Computed values

We ran DFT-LDA on Ti3InO6 (R3) (remark: doubtful: it includes the strain energy of another functional's geometry) and found that its mixing energy relative to Ti₂O₃ and In₂O₃ in the R3̄c structure is 116.6 meV per atom. When rhombohedral In₃O₆Ti (R3, No. 146) is calculated with DFT-LDA (remark: doubtful: it includes the strain energy of another functional's geometry), the mixing energy relative to Ti₂O₃ and In₂O₃ in the R3̄c structure is 48.96 meV per atom.